Relaxed structures from a DFT study of an ordered monolayer of the silanetriol C18H40O3Si (O-H* + R-Si(OH)3 → O-Si(OH)2R* + H2O, R = octadecyl) on hydroxylated α-Al2O3(1-102), with 4.1 terminal OH and 4.1 bridging OH per nm²; 4.11 molecules per nm², 1 per cell

They can include metastable forms, forms that only their symmetry keeps from distorting, and reference structures, such as a clean host or a free molecule. Many lattices were held, and may come from another functional. Learned potentials proposed many of the starting structures, and made any amorphous part.

A slab (12 Al, 18 C, 42 H, 22 O and 1 Si atoms), relaxed in rev-vdW-DF2 with the first 13 atoms held:
95
Lattice="4.1846 -2.2544 0 2.4292 4.5089 0 0 0 60" pbc="T T F"
H 5.125 2.852 1
O 5 2.261 1.743
H 2.016 3.564 2.362
O 2.405 2.909 3.026
O 1.938 0.255 3.115
Al 4.296 2.907 3.254
Al 1.013 1.689 3.575
O 3.639 -1.358 4.113
O 4.387 1.123 4.067
Al 2.868 0.289 4.807
Al 2.01 3.721 4.877
O 1.82 1.793 5.235
O 3.807 3.576 5.219
O 3.477 -0.103 6.556
O 5.492 1.717 6.576
Al 5.288 -0.199 6.945
Al 4.404 3.181 6.918
O 1.23 0.346 7.652
O 2.912 2.345 7.663
Al 3.038 0.639 8.377
Al 2.165 4.019 8.384
O 2.833 -1.282 8.726
O 4.85 0.538 8.75
O 2.352 0.894 10.103
O 2.752 3.612 10.082
Al 2.135 -1.014 10.415
Al 1.282 2.372 10.479
O 3.953 -0.704 11.228
O 4.695 1.815 11.226
Al 3.196 0.966 11.908
Al 6.437 2.053 12.002
O 1.69 -0.269 12.23
O 2.159 2.439 12.221
H 1.964 -0.922 12.922
O 3.594 -1.916 13.683
H 1.745 2.3 13.681
O 3.588 0.726 13.757
H 2.797 1.15 14.27
Si 4.102 -0.678 14.583
O 1.548 1.868 14.619
H 3.853 3.077 15.832
C 3.396 -0.602 16.302
H 3.12 0.456 16.467
H 4.944 1.956 16.648
C 4.62 3.013 16.628
H 4.213 -0.799 17.021
H 2.129 2.353 17.623
H 1.167 -0.074 17.883
C 3.986 3.404 17.966
C 2.868 2.479 18.439
H 3.282 1.472 18.64
H 2.345 -1.057 18.744
H 4.544 -0.428 19.422
H 5.881 1.722 19.469
C 2.158 2.996 19.69
C 5.276 -0.212 20.225
H 1.558 1.07 20.475
H 2.905 3.191 20.485
H 2.754 -0.873 21.184
H 4.054 1.292 21.189
C 4.533 0.328 21.446
C 3.479 -0.636 21.988
H 5.263 0.561 22.247
H 3.959 -1.598 22.25
H 2.241 0.865 22.937
H 3.383 3.201 22.94
C 2.725 -0.095 23.202
C 4.104 3.447 23.745
H 3.449 0.148 24.005
H 4.589 2.489 24.014
H 0.433 0.442 24.685
H 1.57 2.782 24.696
C 3.346 3.992 24.954
C 2.294 3.026 25.498
H 1.638 -0.271 25.759
H 2.778 2.067 25.766
H 5.239 2.275 26.442
H 3.949 0.106 26.471
C 5.726 1.318 26.711
C 4.68 0.353 27.266
H 0.982 1.65 27.532
H 2.268 3.823 27.509
H 3.449 1.859 28.216
H 2.154 -0.302 28.273
C 3.939 0.904 28.485
C 2.901 -0.06 29.056
H 3.39 -1.019 29.31
H 4.674 1.156 29.274
H 1.689 1.44 30.035
H 2.817 3.764 30.107
C 2.182 0.484 30.291
C 1.154 -0.492 30.86
H 2.931 0.728 31.067
H 4.061 3.073 31.168
H 0.635 -0.074 31.737

A slab (12 Al, 18 C, 42 H, 22 O and 1 Si atoms), relaxed in rev-vdW-DF2 with the first 13 atoms held:
95
Lattice="4.1846 -2.2544 0 2.4292 4.5089 0 0 0 60" pbc="T T F"
H 5.125 2.852 1
O 5 2.261 1.743
H 2.016 3.564 2.362
O 2.405 2.909 3.026
O 1.938 0.255 3.115
Al 4.296 2.907 3.254
Al 1.013 1.689 3.575
O 3.639 -1.358 4.113
O 4.387 1.123 4.067
Al 2.868 0.289 4.807
Al 2.01 3.721 4.877
O 1.82 1.793 5.235
O 3.807 3.576 5.219
O 3.478 -0.104 6.556
O 5.491 1.717 6.577
Al 5.289 -0.199 6.945
Al 4.403 3.182 6.918
O 1.231 0.347 7.648
O 2.912 2.345 7.661
Al 3.038 0.64 8.375
Al 2.165 4.02 8.383
O 2.834 -1.282 8.725
O 4.849 0.538 8.759
O 2.353 0.892 10.098
O 2.755 3.627 10.072
Al 2.135 -1.011 10.411
Al 1.285 2.373 10.493
O 4.693 1.829 11.247
O 3.944 -0.702 11.253
Al 3.175 0.989 11.898
Al 6.438 2.04 12.003
O 1.686 -0.261 12.227
O 2.155 2.446 12.19
H 1.919 -0.924 12.914
O 3.714 -1.951 13.768
O 3.527 0.747 13.786
H 2.744 1.227 14.243
H 1.704 2.871 14.408
Si 4.067 -0.631 14.634
O 1.507 2.005 14.858
H 3.744 3.113 15.845
C 3.289 -0.584 16.328
H 3.014 0.476 16.492
C 4.507 3.039 16.644
H 4.821 1.979 16.666
H 4.09 -0.782 17.064
H 2.012 2.379 17.644
H 1.054 -0.045 17.897
C 3.87 3.431 17.981
C 2.751 2.509 18.458
H 3.164 1.503 18.663
H 2.23 -1.031 18.758
H 4.421 -0.381 19.443
H 5.772 1.76 19.486
C 2.043 3.032 19.709
C 5.156 -0.169 20.246
H 1.431 1.11 20.497
H 2.791 3.225 20.504
H 2.632 -0.816 21.214
H 3.942 1.344 21.207
C 4.418 0.378 21.467
C 3.361 -0.579 22.015
H 3.838 -1.543 22.279
H 5.15 0.611 22.266
H 2.129 0.928 22.965
H 3.267 3.267 22.985
C 2.614 -0.031 23.23
C 3.995 3.513 23.783
H 3.343 0.215 24.029
H 4.481 2.554 24.049
H 0.331 0.509 24.733
H 5.658 0.588 24.755
C 3.247 4.059 24.999
C 2.201 3.093 25.553
H 1.547 -0.202 25.797
H 2.689 2.136 25.823
H 3.857 0.178 26.532
H 5.149 2.345 26.497
C 5.636 1.388 26.767
C 4.59 0.425 27.326
H 5.077 -0.534 27.59
H 2.18 3.893 27.563
H 2.064 -0.227 28.338
H 3.364 1.932 28.28
C 3.853 0.975 28.546
C 2.813 0.013 29.119
H 4.59 1.226 29.335
H 3.301 -0.947 29.372
H 1.606 1.515 30.1
H 2.733 3.839 30.179
C 2.098 0.558 30.356
C 1.07 -0.415 30.93
H 2.85 0.802 31.13
H 3.977 3.151 31.241
H 0.553 0.007 31.806

A slab (12 Al, 18 C, 42 H, 22 O and 1 Si atoms), relaxed in rev-vdW-DF2 with the first 13 atoms held:
95
Lattice="4.1846 -2.2544 0 2.4292 4.5089 0 0 0 60" pbc="T T F"
H 5.125 2.852 1
O 5 2.261 1.743
H 2.016 3.564 2.362
O 2.405 2.909 3.026
O 1.938 0.255 3.115
Al 4.296 2.907 3.254
Al 1.013 1.689 3.575
O 3.639 -1.358 4.113
O 4.387 1.123 4.067
Al 2.868 0.289 4.807
Al 2.01 3.721 4.877
O 1.82 1.793 5.235
O 3.807 3.576 5.219
O 3.477 -0.103 6.555
O 5.491 1.716 6.577
Al 5.288 -0.198 6.944
Al 4.403 3.181 6.919
O 1.23 0.347 7.645
O 2.911 2.347 7.666
Al 3.034 0.639 8.374
Al 2.168 4.022 8.387
O 2.835 -1.281 8.725
O 4.846 0.535 8.757
O 2.342 0.884 10.095
O 2.758 3.643 10.079
Al 2.136 -1.008 10.415
Al 5.446 0.112 10.486
O 4.673 1.832 11.215
O 3.92 -0.706 11.287
Al 3.164 1.01 11.899
Al 6.431 2.021 11.994
O 2.115 2.441 12.142
O 1.685 -0.224 12.305
H 1.969 -0.868 12.994
O 3.604 1.052 13.782
O 5.981 2.321 13.783
H 2.756 1.437 14.227
H 0.74 1.29 14.481
Si 5.057 1.279 14.623
O 1.403 1.947 14.836
H 3.507 3.694 15.805
H 2.771 -0.493 16.148
C 4.668 1.919 16.329
C 4.338 3.41 16.479
H 3.827 1.309 16.71
H 5.521 1.658 16.984
H 4.6 -1.19 17.485
C 1.54 -0.742 17.922
H 2.096 1.351 17.911
C 1.218 0.732 18.17
H 3.101 3.153 18.228
H 2.366 -1.053 18.59
H 3.946 0.607 19.235
C 0.809 1 19.62
H 5.622 0.809 19.747
H 4.094 -1.852 19.857
C 4.709 0.214 19.934
H 1.6 0.627 20.3
H 3.274 2.342 21.012
C 4.245 0.437 21.374
H 3.313 -0.134 21.547
H 4.942 2.469 21.579
C 4.003 1.904 21.723
H 4.992 0.011 22.072
H 2.592 4.046 22.817
C 3.505 2.109 23.155
H 2.553 1.563 23.29
H 1.825 -0.392 23.413
C 3.297 3.576 23.531
H 4.222 1.647 23.863
H 3.653 -1.046 24.639
C 2.781 3.765 24.958
H 1.82 3.231 25.072
H 1.123 1.251 25.259
C 4.343 -1.535 25.354
H 3.482 3.283 25.668
H 2.955 0.607 26.486
C 3.808 -1.364 26.777
H 5.268 2.622 26.867
H 4.604 0.614 27.124
C 3.631 0.094 27.2
H 0.307 0.385 27.488
H 2.28 2.242 28.372
C 3.083 0.245 28.619
H 2.101 -0.259 28.686
H 3.922 2.193 29.024
C 2.936 1.694 29.077
H 3.747 -0.293 29.324
H 5.849 1.623 30.281
H 1.38 1.353 30.533
C 2.377 1.825 30.494
C 2.278 3.273 30.972
H 3.274 3.738 31.025
H 3.015 1.248 31.19
H 1.822 3.341 31.972
